Computed values

PBEsol on HSE06 geometries run on c-silicon, Al_{Si}-Crᵢ associate, defect charge +1, total spin 2, approximate point group Cs finished: net spin magnetization summed over all Al sites = 0.04 electrons, net spin magnetization summed over all Cr sites = 3.02 electrons, net spin magnetization summed over all Si sites = 0.95 electrons
HSE06 hybrid DFT run on wurtzite aluminum nitride, V_{Al}-Hᵢ associate, defect charge 0, total spin 1, approximate point group Cs finished: net spin magnetization summed over all Al sites = 0.01 electrons, net spin magnetization summed over all H sites = 0.01 electrons, net spin magnetization summed over all N sites = 1.98 electrons
DD-PBE0 on HSE06 geometries run on 4H-silicon carbide (space group P6₃mc), Al_{Si}-Cᵢ associate, 4H, k site of the Si sublattice, charge state 0 with S = 1/2, near-Cs symmetry finished: net spin magnetization summed over all Al sites = 0.00 electrons, net spin magnetization summed over all C sites = 0.76 electrons, net spin magnetization summed over all Si sites = 0.24 electrons
DD-PBE0 on HSE06 geometries run on A-lanthanum(III) oxide, Al_{La} defect, net charge +1, electron spin 1/2, roughly Cs local symmetry finished: net spin magnetization summed over all Al sites = 0.00 electrons, net spin magnetization summed over all La sites = -0.01 electrons, net spin magnetization summed over all O sites = 1.01 electrons
HSE06 hybrid DFT run on ordered Hf₀.₅Zr₀.₅O₂ (space group Pc), Al_{Hf} defect, polar orthorhombic polymorph, (001) planes occupied alternately by hafnium and zirconium, defect with net charge 0, electron spin 1/2 and symmetry close to C1 (remark: a lower, rearranged state exists) finished: net spin magnetization summed over all Al sites = -0.01 electrons, net spin magnetization summed over all Hf sites = -0.01 electrons, net spin magnetization summed over all O sites = 1.03 electrons, net spin magnetization summed over all Zr sites = -0.01 electrons
PBEsol on HSE06 geometries run on IGZO (space group P2/m), Al_{Zn}-N_{O} associate, Ga/Zn row ordering, +1 charge state, spin-1/2, at the oxygen site with 2 Ga and 2 Zn neighbors at 2.03 Å on average, near-Cs symmetry finished: net spin magnetization summed over all Al sites = 0.00 electrons, net spin magnetization summed over all Ga sites = -0.01 electrons, net spin magnetization summed over all In sites = 0.00 electrons, net spin magnetization summed over all N sites = 0.73 electrons, net spin magnetization summed over all O sites = 0.25 electrons, net spin magnetization summed over all Zn sites = 0.03 electrons
PBEsol on HSE06 geometries run on corundum (aluminium oxide), Ge_{Al}-V_{Al} associate, spin-1 center in the 0 charge state, symmetry close to C1 (remark: the ground state is unsure) finished: net spin magnetization summed over all Al sites = -0.01 electrons, net spin magnetization summed over all Ge sites = 0.00 electrons, net spin magnetization summed over all O sites = 2.01 electrons
r2SCAN on HSE06 geometries run on rutile (titania), Al_{Ti}-V_{O} associate, q = +2, S = 1/2, approximately C1 symmetry finished: net spin magnetization summed over all Al sites = -0.01 electrons, net spin magnetization summed over all O sites = 1.06 electrons, net spin magnetization summed over all Ti sites = -0.05 electrons